{"formula": "Ir2B", "sg": "No. 43", "xc": "r²SCAN", "density [g/cm3]": 17.9}
{"formula": "MgLa12Si5", "sg": "No. 71", "xc": "r²SCAN", "density [g/cm3]": 5.42}